Formula	System	Functional	Remark	Result
a-SiO2 with a surface fluorine concentration of 4.1 at./nm²	etch step (*O)SiF3 + COF2(g) → *OCOF + SiF4(g) (COF2 breaking the last Si-O back bond; once the site has reacted with 1 HF), initial d(Si-F) = 1.56, 1.57, 1.57 Å and d(Si-O) = 1.61 Å at the reacting Si, 1.61 Å bond broken, cell area 1.45 nm²	rev-vdW-DF2//r²SCAN+rVV10	not checked against measurements; one patch of a glass that a learned potential made; one site of one small amorphous model; the surface is metastable, as it has a lower form	E_ads of the reactant (negative if bound) -0.19 eV; ΔE (separated reactants → separated products) -0.31 eV; reaction energy from separated reactants to separated products at the most favorable site found -0.38 eV; energy of the adsorbed products relative to the separated reactants -0.64 eV; desorption energy of the gas-phase product 0.34 eV
otherwise H-covered Si(001)-2×1	reaction SiCl2(g) → SiCl2* (addition to dangling bonds; the Si atom bridges the two sites) at the two atoms of one dimer (bare Si and bare Si), 2.36 nm² cell	HSE06-D3(BJ)//r²SCAN+rVV10 with a CCSD(T) cluster correction	not checked against measurements; one of the step's bonds has already formed	reactant adsorption energy (negative if bound) -2.04 eV